First-principles data

Pb3Si2Sn3 (#156) / HSE06 / volume 33.0 Å³/atom